Computed values

Q: What does PBEsol on HSE06 geometries give for the S–S complex (S_O–S_O) in monoclinic HfO2 (charge -1, spin 1/2, on the O site with 3 Hf at a mean 2.08 Å and the O site with 3 Hf at a mean 2.08 Å, about C1 symmetry, nucleus: Hf with 7 O at 2.07 to 2.29 Å, 3.09 Å from the atom with the most spin) (remark: hardly checked against measurements for such a metal; the orbital term is left out, and may be large; the isotropic part lacks core polarization)?
A: The isotropic component of the ¹⁷⁷Hf hyperfine tensor is -4.59 MHz and the ¹⁷⁷Hf dipolar HFC A_dip (A∥ = A_iso + 2A_dip) is 5.68 MHz.